First-principles data

According to LDA, a slab cut parallel to the (001) plane of CsF2 (≈11 Å thick, F → Br substitution at the outermost F sites) (remark: doubtful: the average over energy may be far from the value at the Fermi level itself, and can even change the other way) has a density of states within about 0.2 eV of the Fermi level of 1.265 states/eV per atom.

According to LDA, PtCu4 in I4/m has a density of states within about 0.2 eV of the Fermi level of 0.331 states/eV per atom.

At the PBEsol level, a slab cut parallel to the (11-20) plane of Hf4InC2Sb (around 8 Å in thickness, indices relative to the ordered structure's axes, outermost Sb exchanged for Bi) shows a density of states within about 0.2 eV of the Fermi level of 0.539 states/eV per atom.

According to SCAN+rVV10, a slab cut parallel to the (110) plane of MgZrAg (film thickness ~12 Å, plane indexed on the ordered lattice) has a density of states within about 0.2 eV of the Fermi level of 0.689 states/eV per atom.

At the r²SCAN+D3(BJ)-ATM level, the (11-20) facet of AgCu3 in R-3m (slab thickness = 4.0 Å) shows a density of states within about 0.2 eV of the Fermi level of 0.331 states/eV per atom.

According to HSE06, Pt4Cu in I4/m has a density of states within about 0.2 eV of the Fermi level of 0.789 states/eV per atom.

According to mBEEF, a slab cut parallel to the (001) plane of ZrIr4Sn6 (around 10 Å in thickness, indices relative to the ordered structure's axes, outermost Sn exchanged for Pb) has a density of states within about 0.2 eV of the Fermi level of 0.484 states/eV per atom.

According to BLYP, a slab cut parallel to the (010) plane of Ti3V2C5 (≈8 Å thick, Ti → Ta substitution at the outermost Ti sites) has a density of states within about 0.2 eV of the Fermi level of 0.409 states/eV per atom.

At the LDA level, Co2Cu2Al in I4/mmm shows a density of states within about 0.2 eV of the Fermi level of 1.070 states/eV per atom, a spin polarisation near the Fermi level of -53.46 %, a shear modulus (Hill average) of 72.56 GPa, a Young's modulus (Hill average) of 194.9 GPa, an elastic constant C11 of 257.1 GPa and an elastic constant C12 of 170.2 GPa.

According to r²SCAN+D3(BJ), HfTi2O in Cmmm has a density of states within about 0.2 eV of the Fermi level of 0.456 states/eV per atom and a mean Fermi velocity of 3.746 10⁵ m/s.

At the r2SCAN level, the (010) facet of Ba6PN2 in C2/m (slab thickness = 8.2 Å) shows a density of states within about 0.2 eV of the Fermi level of 0.367 states/eV per atom.

According to r2SCAN, the (101) facet of MgPd5Al4 in P4/mmm (slab thickness = 8.9 Å) has a density of states within about 0.2 eV of the Fermi level of 0.368 states/eV per atom.

According to HISS, the (10-11) facet of Ta5Nb2Ni6 in R-3m (slab thickness = 4.2 Å) has a density of states within about 0.2 eV of the Fermi level of 0.669 states/eV per atom.

According to AM05, the (100) facet of Sc3Mo4 in I4/mmm (slab thickness = 6.3 Å) has a density of states within about 0.2 eV of the Fermi level of 1.656 states/eV per atom.

At the HSE06 level, a (10-10) film of Nb2CoAl3 (about 13 Å thick (on the ordered crystal's own axes)) shows a density of states within about 0.2 eV of the Fermi level of 0.383 states/eV per atom.

At the PBEsol level, a 2D sheet of Hf2VTe6 in C2/m (2-layer-thick film) (remark: doubtful) shows a density of states within about 0.2 eV of the Fermi level of 0.567 states/eV per atom.